First-principles data

formula & case & theory & remark & change in adsorption energy relative to the clean surface (positive = weaker binding) [eV] \\
\hline
NH2 adsorbed on Ru(0001) precovered with 0.6 cymene per nm² & 1.59 nm² cell, cymene: p-cymene & r²SCAN+rVV10//rev-vdW-DF2 & the same calculation in rev-vdW-DF2 missed its lab check on clean surfaces; the clean surface's cell may differ in width & 0.08 \\
HCl on the (111) surface of iridium precovered with 6.8 chlorine atoms per nm² & in-plane cell area 1.03 nm² & r²SCAN+rVV10//rev-vdW-DF2 & the same calculation in rev-vdW-DF2 missed its lab check on clean surfaces; an adsorbed state may be short-lived; it binds differently on the clean surface & 0.05 \\
MoO2I on the (110) surface of molybdenum precovered with 10.7 oxygen atoms per nm² & in-plane cell area 1.12 nm² & RPBE//rev-vdW-DF2 & the same calculation in rev-vdW-DF2 missed its lab check on clean surfaces; the layer rearranges into a higher form than its reference, and a lower one may exist; a bond is so stretched that an adsorbate may be little more than its pieces; an adsorbed state may be short-lived; the layer has a lower arrangement that the search missed & 2.28 \\
CH3OH adsorbed on Rh(111) precovered with 3.0 CH2CHCH2 per nm² & 1.01 nm² cell & r²SCAN+rVV10//rev-vdW-DF2 & the same calculation in rev-vdW-DF2 missed its lab check on clean surfaces; the slab's lower magnetic state isn't used; it binds differently on the clean surface & 0.24 \\
atomic H adsorbed on Al/Ni-terminated NiAl(110) precovered with 3.7 (Cp) per nm² & in-plane cell area 1.64 nm² & RPBE//rev-vdW-DF2 & the same calculation in rev-vdW-DF2 missed its lab check on clean surfaces; the clean surface's cell may differ in width & 0.04 \\